Within DFT-PBEsol, a (100)-oriented Fr2MoOCl5 surface (I4mm) (slab thickness = 14.5 Å) is found to have an electron affinity of 4.72 eV.

a (11-20)-oriented InGa3N2Sb2 surface (R3m) (slab thickness = 3.8 Å) was studied in DFT (r2SCAN), where its electron affinity equals 3.64 eV.

a (11-20)-oriented NaTl2CrCl6 surface (P-3m1) (slab thickness = 6.9 Å) was studied in DFT-PBEsol, where its electron affinity equals 4.27 eV.

Within DFT (LDA), the (100) surface of InGa2P3 (C2/m) (11.9 Å film) is found to have an electron affinity of 4.38 eV.

Within DFT (r2SCAN), a (11-20)-oriented BiGaO3 surface (R-3) (slab thickness = 7.8 Å) is found to have an electron affinity of 3.07 eV.

Within DFT-PBEsol, a (100)-oriented Cd3Hg2Te5 surface (Imm2) (slab thickness = 9.2 Å) is found to have an electron affinity of 4.05 eV.

A (10-11)-oriented slab of Rb2HfCl6 (roughly 12 Å in thickness, a {111} face of the cubic parent, outermost rubidium substituted with thallium) was studied in hybrid DFT (HSE06), where its electron affinity equals 3.00 eV.

Within DFT (r2SCAN), the (001) surface of TiSiO4 (P-421m) (17.1 Å film) is found to have an electron affinity of 3.16 eV.

a (11-20)-oriented In3Al2P3Sb2 surface (R3m) (slab thickness = 6.3 Å) was studied in AM05, where its electron affinity equals 4.46 eV.

a (11-20)-oriented CdSnO3 surface (R3c) (slab thickness = 5.5 Å) was studied in GAM, where its electron affinity equals 4.93 eV.

Within DFT (r2SCAN), the (101) surface of CuAlSe2 (P42/m) (4.2 Å film) is found to have an electron affinity of 3.45 eV.

Within HSE06+D3, a sheet of Mg2SeI2 (P-3m1) (1 layer) is found to have an electron affinity of 3.24 eV.

a (100)-oriented KNOF2 surface (Pnma) (slab thickness = 10.3 Å) was studied in DFT-PBEsol, where its electron affinity equals 3.42 eV.

The (110) surface of InGaAsSb (P2221) (4.3 Å film) was studied in hybrid DFT (HSE06), where its electron affinity equals 3.58 eV.

Within DFT (r2SCAN), a 2D sheet of InGeS3 is found to have an electron affinity of 4.46 eV.

Within DFT-PBEsol, a (010)-oriented RbAu2PSe4 surface (I222) (slab thickness = 12.0 Å) is found to have an electron affinity of 3.67 eV.

The (11-20) surface of BaGaSnH (P3m1) (4.5 Å film) was studied in DFT-PBEsol, where its electron affinity equals 3.41 eV.

Within hybrid DFT (HSE06), a substitutional gallium impurity at the indium site (site 1 of 4) in a sheet of In4Se3S (25% Ga doping) is found to have an electron affinity of 4.13 eV.

Within DFT (r2SCAN), the (010) surface of RbK2Cl3 (Immm) (12.7 Å film) is found to have an electron affinity of 0.79 eV.

A neutral sulfur vacancy (site 4 of 4) in a sheet of W2MoS4Te2 (27 atoms/cell) was studied in HSEsol (remark: doubtful), where its electron affinity equals 3.67 eV.

Within N12, a (110)-oriented Cs4TlCl5 surface (I4) (slab thickness = 7.6 Å) is found to have an electron affinity of 1.15 eV.

Within r2SCAN+D3(BJ), the (110) surface of In2AsBi (I-42d) (9.2 Å film) is found to have an electron affinity of 3.93 eV.

Within DFT (r2SCAN), the (11-20) surface of BaMgAsH (P3m1) (4.5 Å film) is found to have an electron affinity of 1.94 eV.

The (100) surface of Cd2ZnSeTe2 (I-4m2) (4.4 Å film) was studied in optB88-vdW, where its electron affinity equals 3.71 eV.

A (100) film of Na4InBr5 (about 14 Å thick ({310} on the underlying cubic axes)) was studied in DFT (r2SCAN), where its electron affinity equals 1.65 eV.

A 2D sheet of Sn3Se3S (P21/m) (thickness of 2 layers) was studied in DFT (LDA), where its electron affinity equals 4.81 eV.

A 2D sheet of N2S3Cl2 (P21) (1L) was studied in r2SCAN+D3(BJ) (remark: doubtful), where its electron affinity equals 4.59 eV.

A 2D sheet of Pb2GeBr6 (P-31m) (1L) was studied in SG4, where its electron affinity equals 4.05 eV.

Within HISS, the (001) surface of CaCO3 (P-1) (12.5 Å film) is found to have an electron affinity of 0.79 eV.

a (11-20)-oriented CaSb surface (R3m) (slab thickness = 9.7 Å) was studied in hybrid DFT (HSE06), where its electron affinity equals 3.64 eV.

The (110) surface of HfSnS3Se (Imm2) (15.6 Å film) was studied in hybrid DFT (HSE06), where its electron affinity equals 5.20 eV.

a (100)-oriented CsCdAs surface (P4/nmm) (slab thickness = 6.9 Å) was studied in hybrid DFT (HSE06), where its electron affinity equals 2.47 eV.